{"formula": "isolated neutral Be–Ne atom pair", "case": "lowest-energy state found, zero impact parameter, as a function of c.m. collision energy", "xc": "scalar-relativistic PBE0", "remark": "not checked against measurements", "distance of closest approach r0 at E = 1 eV [Å]": 1.735, "distance of closest approach r0 at E = 3 eV [Å]": 1.265, "distance of closest approach r0 at E = 10 eV [Å]": 0.982, "distance of closest approach r0 at E = 30 eV [Å]": 0.776, "distance of closest approach r0 at E = 100 eV [Å]": 0.565, "distance of closest approach r0 at E = 300 eV [Å]": 0.363}